First-principles data

According to DFT-PBEsol, Ag3Cu3Sn2 in Pm (+1.5% biaxial strain in the (001) plane) has a DOS within ~0.2 eV of EF of 0.286 states/eV per atom, a strain energy of 3.433 meV/atom and an average of the two in-plane principal stresses (tension taken as positive) of 2.395 GPa.
According to TPSS, TiIrCoNi in No. 47 has a DOS within ~0.2 eV of EF of 0.752 states/eV per atom, an avg. Fermi velocity vF of 3.225 10⁵ m/s, a DOS spin polarization near EF of -18.62 % and a largest single-site spin moment (m_max) of 1.031 μB.
According to rev-vdW-DF2, BP in P63/mmc has a bulk modulus K of 73 GPa. Measurements on BP (F-43m) find a bulk modulus of 169 GPa.
According to HSEsol, KBa4Bi3O in No. 140 has a calculated minimum direct band gap of 1.307 eV.
According to DFT-PBEsol, VFeNi6 in Fm-3m has a largest single-site spin moment (m_max) of 3.034 μB.
At the DFT-PBEsol level, Sc2InGa3N6 in Pm (+1% biaxial strain in the (001) plane) shows a maximum distance from Ga to its first-shell neighbors of 2.228 Å and a strain perpendicular to the (001) plane of -0.467 %.
According to DFT-PBE, Cd3ZnSe4 in P3m1 (-2.25% biaxial strain in the (0001) plane, other dimensions held) has an orientationally averaged effective hole mass (harmonic average) of 0.227 m_0, a strain energy of 10.40 meV/atom and an average of the two in-plane principal stresses (tension taken as positive) of -2.792 GPa.
According to DFT-r2SCAN, Cd3Mg3S5Se in No. 156 has an orientationally averaged effective hole mass (harmonic average) of 0.607 m_0.
According to PET-MAD-S 1.6 (machine-learned potential), AuCuGe2 in No. 164 (+2% equibiaxial strain in (10-10), other strain components zero) has a strain energy of 9.947 meV/atom and an average of the two in-plane principal stresses (tension taken as positive) of 4.308 GPa.
At the DFT-PBE level, MgY2GeS6 in No. 187 shows a DOS within ~0.2 eV of EF of 0.442 states/eV per atom.
According to DFT-PBE, CoNiB in Fmmm has a DOS within ~0.2 eV of EF of 0.803 states/eV per atom, a DOS spin polarization near EF of -19.64 % and a largest single-site spin moment (m_max) of 0.631 μB.
According to DFT-PBE, B2 RuHf has a DOS within ~0.2 eV of EF of 0.231 states/eV per atom, an avg. Fermi velocity vF of 6.962 10⁵ m/s, a shear modulus (VRH average) of 98.48 GPa, a Young's modulus (Voigt–Reuss–Hill average) of 253.6 GPa, a single-crystal elastic constant C11 of 377.9 GPa and a single-crystal elastic constant C12 of 109.0 GPa.
At the DFT-PBEsol level, In2Al3P2As3 in No. 160 (biaxially strained by -1% in the (11-20) plane) shows an effective mass of electrons of 0.36 m_0.
At the rSCAN level, O3-sodium chromite (remark: not the ground state) shows a total magnetic moment per atom of 0.75 μ_B/atom.
According to DFT-r2SCAN, WMo2N3 in No. 164 has a DOS within ~0.4 eV of EF of 0.434 states/eV per atom.
At the DFT-PBE level, TiTaRuAl in No. 99 (with the lattice vectors of TiTaRuCo) shows a ⟨dNN⟩ of 2.619 Å and a mean Al-site bond distance (CN = 14) of 2.863 Å.